WMo2Co2 (space group I4mm) | PET-OMat-S (machine-learned potential) | formation energy per atom: 0.1 eV per atom
Ca4Mg5Sc (space group No. 123) | r²SCAN | formation energy per atom: -0.1 eV per atom
HfZrNi2GaSb (space group Fdd2) | PBEsol | formation energy per atom: -0.7 eV per atom
MgPdF6 (space group No. 148) | r²SCAN | formation energy per atom: -2.4 eV per atom
MgCu3O4 (space group No. 65) | HSE06 (remark: doubtful: it includes the strain energy of another functional's geometry) | formation energy per atom: -1.1 eV per atom
Ni5Pt3Si4 (space group No. 121) | mBEEF | formation energy per atom: -0.6 eV per atom
Cu8Ti3 (space group No. 12) | optPBE-vdW (remark: doubtful: it includes the strain energy of another functional's geometry) | formation energy per atom: 0.0 eV per atom
Sr4CaCdN2Bi2 (space group P4/mmm) | SevenNet-l3i5 (machine-learned potential) | formation energy per atom: -0.8 eV per atom
Mg4La2NiAu (space group No. 38) | PBEsol | formation energy per atom: -0.4 eV per atom
CoCu3Au4In4 (space group No. 10) | PET-OMat-S (machine-learned potential) | formation energy per atom: -0.1 eV per atom
IrRhIn2 (space group No. 225) | r2SCAN+SOC | formation energy per atom: -0.3 eV per atom
Fe2Co3Ge (space group No. 164) | PBEsol | formation energy per atom: -0.1 eV per atom
TaPtSe5 (space group Cmcm) | r²SCAN (remark: doubtful: it includes the strain energy of another functional's geometry) | formation energy per atom: -0.6 eV per atom
Ni3Te2Se4 (space group C2/m) | r²SCAN | formation energy per atom: -0.3 eV per atom
RbNaCuAs (space group No. 40) | PET-OMat-S (machine-learned potential) | formation energy per atom: -0.3 eV per atom
ScTiIr (space group No. 189) | PBEsol | formation energy per atom: -0.7 eV per atom
Ru2CoAl3 (space group No. 139) | PBEsol | formation energy per atom: -0.6 eV per atom
NpAl4 (space group No. 74) | SOGGA (remark: not the ground state; doubtful: it includes the strain energy of another functional's geometry) | formation energy per atom: 0.0 eV per atom
K2PtTeSe (space group No. 12) | HSE06 | formation energy per atom: -1.0 eV per atom
Mg2Pd3Sn (space group No. 164) | BEEF-vdW (remark: doubtful: it includes the strain energy of another functional's geometry) | formation energy per atom: -0.7 eV per atom
ordered In0.375Ga0.125Al0.5Sb0.875As0.125 (space group No. 6) | HSE06 | formation energy per atom: -0.3 eV per atom
ZrICl (space group No. 12) | LDA (remark: doubtful: it includes the strain energy of another functional's geometry) | formation energy per atom: -1.6 eV per atom
ordered Cs2SeTe1.5S0.5 (space group No. 1) | rSCAN (remark: doubtful: it includes the strain energy of another functional's geometry) | formation energy per atom: -0.9 eV per atom
SnPbSi4CGe5 (space group No. 146) | PET-OMat-S (machine-learned potential) | formation energy per atom: 0.3 eV per atom
CsSnSe3 (space group No. 2) | PET-OMAD-S (machine-learned potential) | formation energy per atom: -0.7 eV per atom
MgScRuIrZn2 (space group P1) | SOGGA (remark: doubtful: it includes the strain energy of another functional's geometry) | formation energy per atom: -0.3 eV per atom
NiAu2Sb6 (space group No. 162) | PBEsol | formation energy per atom: -0.1 eV per atom
MnZnF4 (space group No. 14) | PBEsol (remark: not the ground state) | formation energy per atom: -2.3 eV per atom
YNi2In (space group No. 194) | LDA (remark: doubtful: it includes the strain energy of another functional's geometry) | formation energy per atom: -0.4 eV per atom
YO2 (space group No. 12) | LAK (remark: doubtful: it includes the strain energy of another functional's geometry) | formation energy per atom: -3.3 eV per atom
Y2Pd5PtSi (space group No. 8) | PBEsol | formation energy per atom: -0.9 eV per atom
NbCoTe2 (space group No. 64) | MACE-MPA-0 (machine-learned potential) (remark: doubtful: it includes the strain energy of another functional's geometry) | formation energy per atom: -0.4 eV per atom